First-principles data

Calculations on Nb$_3$VO$_{10}$ (niobium vanadium oxide) in P1 with r2SCAN meta-GGA (remark: doubtful: the cell and its end members may not have kept one structure) yield a mixing enthalpy with respect to C2/m Nb$_2$O$_5$ and C2/m V$_2$O$_5$ of 18.40 meV/atom.
Calculations on NbVO$_5$ (niobium vanadium oxide) in P$\bar{1}$ with r2SCAN+rVV10 (remark: doubtful: it includes the strain energy of another functional's geometry) yield a mixing enthalpy with respect to C2/m Nb$_2$O$_5$ and C2/m V$_2$O$_5$ of 20.61 meV/atom.